| Compound | System | Functional | Remark | Result |
|---|---|---|---|---|
| splitting of chemisorbed Ir(CH$_2$CCH$_2$) into a iridium adatom and adsorbed CH$_2$CCH$_2$ on Ir(111) | - | rev-vdW-DF2 | this method missed its lab check | E$_{TS}$ − E$_{IS}$, with the adsorbed reactant as initial state 0.57 eV |
| the reaction cyclo[C(CH(CH3)2)CHCHC(CH3)(O)CHCH]* → cyclo[C(CH(CH3)2)CHCC(CH3)(O)CHCH]* + H* on Ru(10-15) | - | r²SCAN+rVV10//rev-vdW-DF2 | the same calculation in rev-vdW-DF2 missed its lab check | E$_{TS}$ − E$_{IS}$, with the adsorbed reactant as initial state 0.58 eV |
| the reaction CH3C(O)2CHC(CH3)O* → acac* + O* on Ni(111) | acac: acetylacetonate | optB88-vdW//rev-vdW-DF2 | the same calculation in rev-vdW-DF2 missed its lab check | E$_{TS}$ − E$_{IS}$, with the adsorbed reactant as initial state 0.07 eV |
| CH$_3$C(O)CHCCH$_2$* dissociation to CH$_3$C(O)CHCCH* + H* at the (321) surface of molybdenum | - | optB88-vdW//rev-vdW-DF2 | the same calculation in rev-vdW-DF2 missed its lab check | E$_{TS}$ − E$_{IS}$, with the adsorbed reactant as initial state 0.46 eV; apparent activation barrier, referenced to the gas-phase reactant -4.02 eV |
| CH$_2$CHCH$_2$(a) → CH$_2$CHCH(a) + H(a) on NiAl(110)-Al/Ni | - | optB88-vdW//rev-vdW-DF2 | the same calculation in rev-vdW-DF2 missed its lab check | E$_{TS}$ − E$_{IS}$, with the adsorbed reactant as initial state 0.97 eV |
| Rh(CH$_2$CHCH$_2$)$_2$(ads) → Rh(CH$_2$CHCH$_2$)(ads) + CH$_2$CHCH$_2$(ads) on Rh(211) | - | optB88-vdW//rev-vdW-DF2 | the same calculation in rev-vdW-DF2 missed its lab check | E$_{TS}$ − E$_{IS}$, with the adsorbed reactant as initial state 0.03 eV |
| SiClF(ads) → SiCl(ads) + F(ads) on NiSi(010) (Ni/Si termination, b < a < c) | - | r²SCAN+rVV10//rev-vdW-DF2 | the same calculation in rev-vdW-DF2 missed its lab check | E$_{TS}$ − E$_{IS}$, with the adsorbed reactant as initial state 0.48 eV |
| the reaction SiHCl* → SiH* + Cl* on Si-terminated Mo5Si3(110) | - | RPBE//rev-vdW-DF2 | - | E$_{TS}$ − E$_{IS}$, with the adsorbed reactant as initial state 0.97 eV |
| HCN(ads) → CH(ads) + N(ads) on hexagonal MoSi$_2$(10-11) (Si termination) | - | rev-vdW-DF2 | this method missed its lab check; a much lower path may exist | E$_{TS}$ − E$_{IS}$, with the adsorbed reactant as initial state 1.73 eV; apparent activation barrier, referenced to the gas-phase reactant -0.36 eV |
| the reaction cyclo[CCCCHCH]* → CCHCHCC* on Al/Ir-terminated IrAl(110) | - | optB88-vdW//rev-vdW-DF2 | the same calculation in rev-vdW-DF2 missed its lab check | E$_{TS}$ − E$_{IS}$, with the adsorbed reactant as initial state 0.80 eV |
| F atom transfer from adsorbed CH$_3$F to the Si-terminated TaSi$_2$(10-12) surface, leaving CH$_3$* | - | rev-vdW-DF2 | this method missed its lab check | E$_{TS}$ − E$_{IS}$, with the adsorbed reactant as initial state 0.74 eV; apparent activation barrier, referenced to the gas-phase reactant 0.53 eV |
| elementary step Al(CH$_3$)$_2$Cl$_2$* + * → Al(CH$_3$)Cl$_2$* + CH$_3$* on Al-terminated Al$_3$Ti(110) | - | r²SCAN+rVV10//rev-vdW-DF2 | the same calculation in rev-vdW-DF2 missed its lab check | E$_{TS}$ − E$_{IS}$, with the adsorbed reactant as initial state 1.10 eV |